Calculated properties

Within binary-encounter-Bethe (BEB) theory on G0W0 levels//ωB97X-D3(BJ), gaseous WCp(CO)(NO) (name: carbonyl(cyclopentadienyl)(nitrosyl)tungsten) (remark: not checked against measurements; a ground state's spin is unsure) is found to have a total electron-impact ionization cross section at 8 eV of 0.259 Å², a total electron-impact ionization cross section at 10 eV of 1.45 Å², a total electron-impact ionization cross section at 12 eV of 3.01 Å², a total electron-impact ionization cross section at 15 eV of 5.35 Å², a total electron-impact ionization cross section at 20 eV of 10.3 Å² and a total electron-impact ionization cross section at 30 eV of 17.5 Å².
Within binary-encounter-Bethe (BEB) theory on G0W0 levels//ωB97X-D3(BJ), gaseous Ru(cod)(CO)3 (name: tricarbonyl(1,5-cyclooctadiene)ruthenium) (remark: not checked against measurements) is found to have a total electron-impact ionization cross section at 8 eV of 0.0865 Å², a total electron-impact ionization cross section at 10 eV of 0.986 Å², a total electron-impact ionization cross section at 12 eV of 2.62 Å², a total electron-impact ionization cross section at 15 eV of 5.96 Å², a total electron-impact ionization cross section at 20 eV of 13.5 Å² and a total electron-impact ionization cross section at 30 eV of 25.0 Å².
gaseous Fe(CO)4(PMe3) (name: tetracarbonyl(trimethylphosphine)iron) was studied in binary-encounter-Bethe (BEB) theory on Hartree-Fock orbitals with an ωB97M-V threshold (remark: not checked against measurements; its ionization threshold is unsure), where its total electron-impact ionization cross section at 8 eV equals 0.144 Å², its total electron-impact ionization cross section at 10 eV equals 0.609 Å², its total electron-impact ionization cross section at 12 eV equals 1.12 Å², its total electron-impact ionization cross section at 15 eV equals 2.22 Å², its total electron-impact ionization cross section at 20 eV equals 5.99 Å² and its total electron-impact ionization cross section at 30 eV equals 13.7 Å².
Within binary-encounter-Bethe (BEB) theory on G0W0 levels//ωB97X-D3(BJ), gaseous Ga(OH2) (name: aquagallium) (remark: not checked against measurements) is found to have a total electron-impact ionization cross section at 8 eV of 1.45 Å², a total electron-impact ionization cross section at 10 eV of 2.18 Å², a total electron-impact ionization cross section at 12 eV of 2.87 Å², a total electron-impact ionization cross section at 15 eV of 3.78 Å², a total electron-impact ionization cross section at 20 eV of 4.96 Å² and a total electron-impact ionization cross section at 30 eV of 6.37 Å².
Within binary-encounter-Bethe (BEB) theory on G0W0 levels//ωB97X-D3(BJ), gaseous Ir(hfac)(C2H4)2 (name: bis(ethylene)(hexafluoroacetylacetonato)iridium) (remark: not checked against measurements) is found to have a total electron-impact ionization cross section at 8 eV of 0.0200 Å², a total electron-impact ionization cross section at 10 eV of 0.708 Å², a total electron-impact ionization cross section at 12 eV of 2.12 Å², a total electron-impact ionization cross section at 15 eV of 4.94 Å², a total electron-impact ionization cross section at 20 eV of 11.3 Å² and a total electron-impact ionization cross section at 30 eV of 22.2 Å².
gaseous Ru(chd) (name: (1,3-cyclohexadiene)ruthenium) was studied in binary-encounter-Bethe (BEB) theory on G0W0 levels//ωB97X-D3(BJ) (remark: not checked against measurements), where its total electron-impact ionization cross section at 8 eV equals 0.787 Å², its total electron-impact ionization cross section at 10 eV equals 2.50 Å², its total electron-impact ionization cross section at 12 eV equals 4.45 Å², its total electron-impact ionization cross section at 15 eV equals 7.84 Å², its total electron-impact ionization cross section at 20 eV equals 13.2 Å² and its total electron-impact ionization cross section at 30 eV equals 20.2 Å².
gaseous AlH(NHMe) (name: hydrido(methylamido)aluminium) was studied in binary-encounter-Bethe (BEB) theory on G0W0 levels//ωB97X-D3(BJ) (remark: not checked against measurements), where its total electron-impact ionization cross section at 8 eV equals 0.0171 Å², its total electron-impact ionization cross section at 10 eV equals 0.500 Å², its total electron-impact ionization cross section at 12 eV equals 1.16 Å², its total electron-impact ionization cross section at 15 eV equals 2.39 Å², its total electron-impact ionization cross section at 20 eV equals 4.67 Å² and its total electron-impact ionization cross section at 30 eV equals 7.53 Å².
gaseous Ru(CO)3 (name: tricarbonylruthenium) was studied in binary-encounter-Bethe (BEB) theory on G0W0 levels//ωB97X-D3(BJ) (remark: not checked against measurements), where its total electron-impact ionization cross section at 8 eV equals 0.0238 Å², its total electron-impact ionization cross section at 10 eV equals 0.654 Å², its total electron-impact ionization cross section at 12 eV equals 1.61 Å², its total electron-impact ionization cross section at 15 eV equals 2.88 Å², its total electron-impact ionization cross section at 20 eV equals 5.77 Å² and its total electron-impact ionization cross section at 30 eV equals 10.3 Å².
gaseous Ni(OH)(Me-amd) (name: (N,N'-dimethylacetamidinato)(hydroxo)nickel) was studied in binary-encounter-Bethe (BEB) theory on G0W0 levels//ωB97X-D3(BJ) (remark: not checked against measurements), where its total electron-impact ionization cross section at 8 eV equals 0.00335 Å², its total electron-impact ionization cross section at 10 eV equals 0.346 Å², its total electron-impact ionization cross section at 12 eV equals 1.14 Å², its total electron-impact ionization cross section at 15 eV equals 2.87 Å², its total electron-impact ionization cross section at 20 eV equals 6.90 Å² and its total electron-impact ionization cross section at 30 eV equals 13.0 Å².
Within binary-encounter-Bethe (BEB) theory on G0W0 levels//ωB97X-D3(BJ), gaseous Ni(Me-amd)2 (name: bis(N,N'-dimethylacetamidinato)nickel) (remark: not checked against measurements) is found to have a total electron-impact ionization cross section at 8 eV of 0.283 Å², a total electron-impact ionization cross section at 10 eV of 1.36 Å², a total electron-impact ionization cross section at 12 eV of 2.95 Å², a total electron-impact ionization cross section at 15 eV of 6.23 Å², a total electron-impact ionization cross section at 20 eV of 13.8 Å² and a total electron-impact ionization cross section at 30 eV of 24.9 Å².
Within binary-encounter-Bethe (BEB) theory on Hartree-Fock orbitals with an ωB97M-V threshold, gaseous Rh(acac)(cod) (name: (acetylacetonato)(1,5-cyclooctadiene)rhodium) (remark: not checked against measurements) is found to have a total electron-impact ionization cross section at 8 eV of 0.153 Å².
gaseous Ir(acac)2 (name: bis(acetylacetonato)iridium) was studied in binary-encounter-Bethe (BEB) theory on G0W0 levels//ωB97X-D3(BJ) (remark: not checked against measurements), where its total electron-impact ionization cross section at 8 eV equals 0.343 Å², its total electron-impact ionization cross section at 10 eV equals 1.88 Å², its total electron-impact ionization cross section at 12 eV equals 3.90 Å², its total electron-impact ionization cross section at 15 eV equals 7.75 Å², its total electron-impact ionization cross section at 20 eV equals 16.2 Å² and its total electron-impact ionization cross section at 30 eV equals 28.2 Å².